HSE06 predicts that the Ra2LaOsO6(110) surface (Fm-3m) (9.1 Å film) (remark: not the ground state) has a maximum local spin moment of 1.684 μ_B.
r²SCAN gives a neutral vacancy on the carbon sublattice (V_C) in ordered Cs0.5Rb0.5C (Pnma) (32-atom cell) (remark: doubtful) a maximum local spin moment of 1.582 μ_B.
HSE06 gives the monoclinic wolframite-type copper tungstate(010) surface (P2/c) (11.0 Å film) (remark: not the ground state) a maximum local spin moment of 0.813 μ_B.
PBEsol gives HfMn4Al (F-43m) (remark: doubtful) a maximum local spin moment of 0.197 μ_B.
EV93 predicts that the GdZnPO(11-20) surface (R-3m) (9.7 Å film) has a maximum local spin moment of 6.745 μ_B.
HSE06 predicts that CrGeO4 (I4_1md) has a maximum local spin moment of 1.880 μ_B.
r²SCAN predicts that a neutral P vacancy (next to 3 Al and 1 Ga) in InGa2Al3P6 (P3m1) (48-atom cell) has a maximum local spin moment of 0.086 μ_B.
HISS predicts that the (11-20) surface of Ir2BiO6 (P-31m) (5.3 Å film) (remark: not the ground state) has a maximum local spin moment of 0.303 μ_B.
r²SCAN+rVV10 gives the ilmenite nickel titanate(11-20) surface (R-3) (5.0 Å film) (remark: not the ground state) a maximum local spin moment of 1.659 μ_B.
r²SCAN+rVV10 predicts that a substitutional chlorine impurity at the oxygen site (Cl_O) (next to 6 Ba) in Ba3NiO4 (R-3c) (1 in 16) (remark: doubtful: the run may have ended in a false, metastable or unconverged electronic or spin state) has a maximum local spin moment of 1.378 μ_B.
HISS gives a substitutional molybdenum impurity at the germanium site (Mo_Ge) in clinopyroxene magnesium metagermanate (C2/c) (1 in 8) (remark: doubtful: the result may have an error that comes from the set-up or the analysis) a maximum local spin moment of 1.071 μ_B.
LDA gives the Rh4CoAl5(101) surface (P4/mmm) (11.6 Å film) a maximum local spin moment of 0.004 μ_B.